First-principles data

heterobilayer with HfS2 on top of polar CuGaP2Se6, √3×√3-on-1×1 heterostructure, rotation angle θ = 30°, misfit strain in the polar layer, which is polarized toward the HfS2 on its Cu-containing side by optB86b-vdW (remark: not checked against measurements; the polarity is only the starting one, as the polar layer doesn't keep both; sensitive to the choice of valence shells) → E_b 22.63 meV/Å^2, interlayer distance between facing atomic planes 3.090 Å
amorphous In-Ga mixed oxide with a molar In-to-Ga ratio of 1:2, O atom (bonded to 1 In and 2 Ga; 3.25 Å from the defect) at an O vacancy (charge 0; the missing O was bonded to 1 In and 2 Ga; nearest metals In at 1.7 Å, Ga at 1.8 Å, Ga at 2.8 Å, Ga at 3.1 Å and In at 3.3 Å) by r2SCAN meta-GGA (remark: not checked against measurements; a learned potential made the glass; includes a lasting rearrangement of the glass; with the core hole its sign may differ) → ΔE_B(O 1s, initial state) with respect to the pristine-film O average -0.21 eV, ΔE_B(O 1s, initial state) with respect to the same site in the defect-free cell -0.15 eV